{"formula": "HfLi₄Zn", "sg": "F4̄3m", "xc": "WC", "D(E) averaged from about 0.2 eV below to about 0.2 eV above E_F [states/eV per atom]": 0.378}